Calculated properties

LaNiAs2 [No. 119] was studied in r2SCAN+DMFT at 600 K with a fixed double counting, paramagnetic, where its gap in the paramagnetic DMFT spectral function equals 0.0 eV, its DMFT mass enhancement equals 1.13, its DMFT Sommerfeld coefficient per mole of formula units equals 4.0 mJ/(mol K²), its maximum root-mean-square z component of the instantaneous local moment in DMFT equals 0.99 μB and its largest long-lived local moment along one axis in paramagnetic DMFT equals 0.05 μB.
Within r2SCAN, rock-salt PbS is found to have a shear modulus of 32 GPa and a Young's modulus E of 81 GPa. In the lab, PbS (Fm-3m) shows a shear modulus of 34.3 GPa (treated as isotropic solid) and a Young's modulus of 70.2 GPa (rock salt, ultrasonic sound velocity).
Th3PbC2 [P63/mmc] was studied in r2SCAN, where its bulk modulus equals 101 GPa.
Within r2SCAN+rVV10, the (201) surface of Th2Cu2Sn [P4/mbm] is found to have an electron work function of 3.5 eV.
Within r2SCAN, HfNi5 [No. 216] is found to have a fully quasi-harmonic mean linear thermal expansivity at room temperature computed with r2SCAN of 10.9 ppm/°C and a proportion of the positive part of the thermal expansion coefficient α at room temperature cancelled by phonons with Grüneisen parameter γ < 0, from the r2SCAN functional of 0.00 %.
Within r2SCAN, the (211) surface of Fe5Co3 [Im-3m] is found to have a γ_surf of 2.9 J/m2.
rock-salt ZnO was studied in r2SCAN, where its ρ equals 6.96 g/cm³, its energy above the convex hull of competing phases equals 103 meV/atom and its cohesive energy (E_coh) equals 3.69 eV per atom. Experimentally, it has a density of 6.91 g/cm³ (rock salt). Experimentally, ZnO (P63mc) has a cohesive energy of 3.78 eV per atom (printed per chemical bond, four bonds per atom pair).
the YHfN2 (10-17) surface [No. 166] was studied in r2SCAN, where its γ_surf equals 1.8 J/m2.
MgSO4 [Pnma] was studied in diffusion Monte Carlo on cohesion (with LDA's fixed nodes), where its atomisation energy per atom calculated with diffusion QMC equals 4.71 eV per atom. As measured, MgSO4 (phase not stated) has a cohesive energy of 4.668 eV per atom (from formation enthalpy).
MnSn(PO4)2 [No. 12] was studied in r2SCAN+U, where its bulk modulus equals 81 GPa.
KCrV2O7 [No. 13] was studied in HSE06 (remark: the magnetic order is undecided), where its maximum local magnetic moment equals 2.42 μB, its magnetization equals 0.26 T and its lowest energy among non-FM spin configurations, referenced to FM equals 0.0 meV per magnetic atom.
Within r2SCAN, the cubic CuTi2S4 (310) surface is found to have an electron work function of 5.2 eV.
The (001) surface of FeCo3Al2 [P4/mmm] was studied in r2SCAN, where its γ_surf equals 2.6 J/m2.
Within r2SCAN+U, BiMn2O2(AsO4) [No. 62] is found to have a maximum local magnetic moment of 4.17 μB, a magnetization of 0.00 T and a lowest energy among non-FM spin configurations, referenced to FM of -12 meV per magnetic atom.
Within r2SCAN, Ca2LaPt2 [No. 11] is found to have a bulk modulus of 54 GPa.
Within r2SCAN, Mg6Ni16As7 [No. 225] is found to have a ρ of 7.16 g/cm³, an energy above the convex hull of competing phases of 8 meV/atom, a cohesive energy (E_coh) of 3.96 eV per atom and an electronic density of states at the Fermi level N(E_F) of 0.42 per eV per atom.
Within r2SCAN, YRh3 [P63/mmc] is found to have a heat of formation of -0.6 eV per atom.
Within r2SCAN, KWSbO6 [No. 46] is found to have a bulk modulus of 99 GPa.
Within diffusion Monte Carlo on cohesion (with LDA's fixed nodes, against r2SCAN), AlSb [F-43m] is found to have a diffusion Monte Carlo correction to the cohesive energy of 0.02 eV per atom.
Zr6FeGa2 [No. 189] was studied in r2SCAN+DMFT at 600 K with a fixed double counting, where its magnetic-ion character at the poorer band edge in DMFT, set to 0 if gapless or if a wide band determines the gap equals 0.00 %.
Within r2SCAN+rVV10, Mn2Se3 [No. 148] is found to have a calculated E_g of 0.0 eV.
Within the RPA on the volume (on r2SCAN's orbitals), Mg5O(OH)8 [No. 164] is found to have a V_RPA of 8.26 A^3/atom.
Within r2SCAN, ThS [Fm-3m] is found to have a shear modulus of 41 GPa and a Young's modulus E of 110 GPa.
Within r2SCAN, Fe2Co2Ge [No. 166] is found to have a calculated E_g of 0.0 eV.